First-principles data

| Crystal | Space group | Case | Method | Remark | Result |
|---|---|---|---|---|---|
| low-temperature monoclinic BiPO4 | - | Si(P), 25% Si-doped | DFT-LDA | doubtful: the moment doesn't fit the electron count, so bands are partly filled on this k-mesh | total magnetic moment per cell 0.748 μB; largest local magnetic moment (spin contribution) 0.138 μB |
| Ag3SbF12 | P-1 | neutral F vacancy (site 1 of 6), 32-atom cell | r2SCAN meta-GGA | - | total magnetic moment per cell 1 μB; largest local magnetic moment (spin contribution) 0.496 μB |
| Li4Ca3Si2N6 | C2/m | neutral N interstitial, 30-atom cell | r2SCAN meta-GGA | - | total magnetic moment per cell 1 μB; largest local magnetic moment (spin contribution) 0.247 μB |
| hexagonal MgCsBr3 | P63/mmc, hexagonal | neutral Br(i), calculated in a cell of 30 atoms | r2SCAN meta-GGA | - | total magnetic moment per cell 1 μB; largest local magnetic moment (spin contribution) 0.366 μB |
| hexagonal NiAgO2 | P63/mmc, hexagonal | neutral Va(O), calculated in a cell of 32 atoms | HSE06 hybrid DFT | - | total magnetic moment per cell 8 μB |
| 6H-SiC | P63mc, hexagonal | Mo(Si) (site 1 of 3), 4.17% Mo-doped | AM05+SOC | doubtful: the moment doesn't fit the electron count, so bands are partly filled on this k-mesh | total magnetic moment per cell 0.938 μB; largest local magnetic moment (spin contribution) 0.698 μB; maximum on-site orbital magnetic moment (absolute value) 0.002 μB |
| TaNaOCl4 | - | neutral Va(Na) in a sheet, calculated in a cell of 28 atoms | DFT-LDA | doubtful | total magnetic moment per cell 0.132 μB; largest local magnetic moment (spin contribution) 0.011 μB |
| tetragonal AlBN2 | P-4m2, tetragonal | neutral Va(N) (next to 2 Al and 2 B), calculated in a cell of 32 atoms | mBJ | doubtful | total magnetic moment per cell 0.500 μB; largest local magnetic moment (spin contribution) 0.122 μB |
| tetragonal Al2ZnGeN4 | I-42m, tetragonal | Bi(Zn), substitution level 1/5 | r2SCAN meta-GGA | doubtful: the moment doesn't fit the electron count, so bands are partly filled on this k-mesh | total magnetic moment per cell 0.528 μB; largest local magnetic moment (spin contribution) 0.047 μB |
| SnS2 | R-3m | V substituting for Sn (site 2 of 2), 1 in 12 | r2SCAN+D3(BJ) | doubtful | total magnetic moment per cell 1 μB; largest local magnetic moment (spin contribution) 1.103 μB |
| orthorhombic CaKCl3 | Cmcm, orthorhombic | Bi(Ca), substitution level 1/6 | DFT (PBEsol) | - | total magnetic moment per cell 1 μB; largest local magnetic moment (spin contribution) 0.375 μB |
| orthorhombic Nb2Cs5S4Cl9 | Immm, orthorhombic | Ti(Nb), substitution level 1/4 | DFT (PBEsol) | - | total magnetic moment per cell 1 μB; largest local magnetic moment (spin contribution) 0.359 μB |